Calculated properties

1. CsCNSe(010) surface (Pnma, No. 62), film thickness 15.9 Å: HSE12 calculated band gap 4.99 eV